Calculations on Li on Hg's site in CuHg2InS4 (Pmn21) (in the growth that favours it most) with r²SCAN with HSE06 band edges yield an E_f(q = +1, E_F = E_VBM) of 1.13 eV, an E_f(q = 0, E_F = E_VBM) of 0.77 eV and an E_f(q = -1, E_F = E_VBM) of 0.80 eV.
Calculations on a scandium self-interstitial in monoclinic Sc2SrF8 (C2/m) with r²SCAN with HSE06 band edges yield a photoluminescence linewidth at room temperature for recombination of a valence-band hole with the defect in charge state +2 of 0.86 eV.
Calculations on the (0 1 0) surface plane of monoclinic ordered GeTe0.75S0.25 (P2/c) (terminated by Te over Te and 2 Ge, from the bulk band edges) with r²SCAN+rVV10 yield an electron affinity (EA) of 4.0 eV.
Calculations on Zn4TeSe3 (R3m) with r²SCAN+rVV10 yield a nearest-neighbour Zn–Se distance of 2.43 Å and a nearest-neighbour Zn–Te distance of 2.56 Å.
Calculations on cubic InBiBa2O6 (Fm-3m) with r2SCAN yield a calculated energy band gap of 0.1 eV.
Calculations on a random alloy of Se0.875Fe0.125O2 (P42/mbc) with r²SCAN+rVV10 (remark: The cell didn't keep the structure that is given, since its atoms moved up to 1.5 Å from their sites and it was strained by 6%, so its values are those of a distorted form) yield a mean absolute spin magnetic moment within Fe atomic spheres of 2.99 μB.
Calculations on Cl on O's site in Pr4Ga2O9 (P21/c) (site 4e at 0.42 0.0 0.11, in the growth that favours it most) with r²SCAN with HSE06 band edges yield an E_f(q = +1, E_F = E_VBM) of -2.33 eV and an E_f(q = -1, E_F = E_VBM) of 6.20 eV.
Calculations on the (0 1 1) surface plane of triclinic Tl3B3S10 (P-1) (terminated by Tl over Tl and TlS2) with r2SCAN yield a calculated band gap at the surface of 2.15 eV.